DFT results

transition-state theory on r2SCAN+rVV10 (no better than guessing on published processes) predicts that the initial uptake of tricarbonyl(trimethylenemethane)ruthenium after the inhibitor aniline (100 Pa; a full layer wherever it stays) on bare Mo(110) vs. a-SiO2 (4.1 OH/nm²) (precursor pressure of 10 Pa) (remark: this method missed its lab check on sticking probabilities; first steps on ideal surfaces, not a film's selectivity; one patch of a glass that a learned potential made; the limits are for a further step that takes 1 s or no time; the reference surface relaxed to a lower form; the slab has a lower form; this approach missed its lab check on selectivity; uptake on Mo(110) is rough) has a lower limit of log10 of the uptake rate on Mo(110) over that on SiO2 (150 °C) of -7.5, a lower limit of log10 of the uptake rate on Mo(110) over that on SiO2 (250 °C) of -8.8, a lower limit of log10 of the uptake rate on Mo(110) over that on SiO2 (350 °C) of -9.6, a upper limit of log10 of the uptake rate on Mo(110) over that on SiO2 (150 °C) of -4.7, a upper limit of log10 of the uptake rate on Mo(110) over that on SiO2 (250 °C) of -2.5 and a upper limit of log10 of the uptake rate on Mo(110) over that on SiO2 (350 °C) of -0.3.